Calculated properties

Within DFT (LDA), Al$_2$Si$_2$SO$_5$ (Cm, #8) is found to have an alloy formation enthalpy from the P$\bar{3}$1m parent compounds AlSiO$_3$ and AlSiS$_3$ of 61.80 meV/atom. Al$_2$Si$_2$S$_5$O (Cm, #8) was studied in DFT (LDA), where its alloy formation enthalpy from the P$\bar{3}$1m parent compounds AlSiO$_3$ and AlSiS$_3$ equals 61.77 meV/atom.